Calculated properties

DFT-HSE06 gives Bi2S6O21 (P-1, no. 2) a theoretical least direct gap of 6.06 eV.
DFT-HSE06 predicts that Li4AgF5 (R-3m) has a theoretical least direct gap of 4.42 eV.